At the r2SCAN-D4//ωB97X-D3(BJ) level, the gas-phase electron-impact dissociative ionization e + YFCl2 → YCl2⁺ + F + 2e (remark: not checked against measurements) shows a thermochemical threshold E_th(0 K) of 13.31 eV.
At the ωB97M-V//ωB97X-D3(BJ) level, the gas-phase dissociative ionization e⁻ + HfCl3(NCO) → HfCl3 + NCO⁺ + 2 e⁻ (remark: not checked against measurements) shows a thermochemical threshold E_th(0 K) of 17.09 eV.
At the ωB97M-V//ωB97X-D3(BJ) level, the appearance of F⁺ from gaseous SnF3Br under electron impact (co-products: SnF2Br + 2 e⁻) (remark: not checked against measurements) shows a thermochemical threshold E_th(0 K) of 21.97 eV.
At the PBE0-D3(BJ)//ωB97X-D3(BJ) level, the gas-phase ion-pair formation e⁻ + SiMe2(SiMe3) → SiMe(SiMe3)⁺ + CH3⁻ + e⁻ (remark: not checked against measurements) shows a thermochemical threshold E_th(0 K) of 9.96 eV.
According to r2SCAN-D4//ωB97X-D3(BJ), electron-impact dissociative attachment of C6F12O gas forming CF3CFC(O)CF(CF3)2 and F⁻ (parent molecule: perfluoro(2-methyl-3-pentanone)) (remark: not checked against measurements) has a thermochemical threshold E_th(0 K) of 1.03 eV.
According to r2SCAN-D4//ωB97X-D3(BJ), the gas-phase dissociative electron attachment e⁻ + Ph → C6H4 (SMILES c1ccccc#1) + H⁻ (parent molecule: phenyl radical) (remark: not checked against measurements) has a thermochemical threshold E_th(0 K) of 3.11 eV.
At the PBE0-D3(BJ)//ωB97X-D3(BJ) level, the appearance of O⁺ from gaseous GeOI2 under electron impact (co-products: GeI2 + 2 e⁻) (remark: not checked against measurements) shows a thermochemical threshold E_th(0 K) of 17.24 eV.
According to ωB97M-V//ωB97X-D3(BJ), the capture of a free electron by vapor-phase InBr3(C2H4) with dissociation to InBr3⁻ + C2H4 (remark: not checked against measurements) has a thermochemical threshold E_th(0 K) of -1.90 eV.
At the ωB97M-V//ωB97X-D3(BJ) level, the gas-phase dissociative electron attachment e⁻ + MgH(NMe2) → Mg(NMe2) + H⁻ (remark: not checked against measurements) shows a thermochemical threshold E_th(0 K) of 2.31 eV.
According to B2GP-PLYP-D3(BJ)//ωB97X-D3(BJ), dissociative electron attachment to gas-phase GeH(OH)2 forming OH⁻ and GeH(OH) (remark: not checked against measurements) has a thermochemical threshold E_th(0 K) of 1.03 eV.
At the ωB97M-V//ωB97X-D3(BJ) level, the gas-phase dissociative electron attachment e⁻ + EtSH → CH3CH2S + H⁻ (parent molecule: ethanethiol) (remark: not checked against measurements) shows a thermochemical threshold E_th(0 K) of 2.91 eV.
According to r2SCAN-D4//ωB97X-D3(BJ), the gas-phase dissociative electron attachment e⁻ + PF2Cl → PFCl + F⁻ (remark: not checked against measurements) has a thermochemical threshold E_th(0 K) of 1.92 eV.
At the ωB97M-V//ωB97X-D3(BJ) level, the gas-phase electron-impact dissociative ionization AsCl + e⁻ → As⁺ + Cl + 2e⁻ (remark: not checked against measurements; an atom's spin-orbit lowering may be too small) shows a thermochemical threshold E_th(0 K) of 12.79 eV.
According to ωB97M-V//ωB97X-D3(BJ), the gas-phase electron-impact dissociative ionization e + MoOBr3 → MoBr3⁺ + O + 2e (remark: not checked against measurements) has a thermochemical threshold E_th(0 K) of 14.69 eV.
According to ωB97M-V//ωB97X-D3(BJ), the gas-phase dissociative electron attachment e⁻ + Hf(vinyl)4 → Hf(vinyl)3 + C2H3⁻ (remark: not checked against measurements) has a thermochemical threshold E_th(0 K) of 3.04 eV.
According to PBE0-D3(BJ)//ωB97X-D3(BJ), the gas-phase dissociative ionization e⁻ + tBuCl → CH3CClCH3⁺ + CH3 + 2 e⁻ (parent molecule: tert-butyl chloride) has a thermochemical threshold E_th(0 K) of 10.73 eV.
At the ωB97M-V//ωB97X-D3(BJ) level, the gas-phase ion-pair formation e⁻ + InH(OEt) → In(OEt)⁺ + H⁻ + e⁻ (remark: not checked against measurements) shows a thermochemical threshold E_th(0 K) of 8.32 eV.
According to CCSD(T)//ωB97X-D3(BJ), the appearance of Cl⁺ from gaseous AlCl2(NC4H8) under electron impact (co-products: AlCl(NC4H8) + 2 e⁻) (ligand: pyrrolidino) (remark: not checked against measurements) has a thermochemical threshold E_th(0 K) of 18.01 eV.
At the r2SCAN-D4//ωB97X-D3(BJ) level, the formation of the AsI⁺/H⁻ ion pair in electron collisions with free AsHI molecules (remark: not checked against measurements) shows a thermochemical threshold E_th(0 K) of 10.54 eV.
According to CCSD(T)//ωB97X-D3(BJ), the gas-phase ion-pair formation e⁻ + TiCpMe2 → TiCpMe⁺ + CH3⁻ + e⁻ (remark: not checked against measurements) has a thermochemical threshold E_th(0 K) of 8.81 eV.
According to PBE0-D3(BJ)//ωB97X-D3(BJ), the appearance of Br⁺ from gaseous NbO2Br under electron impact (co-products: NbO2 + 2 e⁻) (remark: not checked against measurements) has a thermochemical threshold E_th(0 K) of 15.80 eV.
According to r2SCAN-D4//ωB97X-D3(BJ), Rh(CO)2⁻ formation by electron attachment to gas-phase RhCl(CO)2 with loss of a neutral chlorine atom (remark: not checked against measurements) has a thermochemical threshold E_th(0 K) of 1.59 eV.
At the PBE0-D3(BJ)//ωB97X-D3(BJ) level, the gas-phase electron-impact dissociative ionization e + ReCl3 → ReCl2⁺ + Cl + 2e (remark: not checked against measurements) shows a thermochemical threshold E_th(0 K) of 12.15 eV.
At the B2GP-PLYP-D3(BJ)//ωB97X-D3(BJ) level, the electron-impact fragmentation of SnCl2(C2H4) gas into the anion SnCl2⁻ and the cation C2H4⁺ (remark: not checked against measurements) shows a thermochemical threshold E_th(0 K) of 9.09 eV.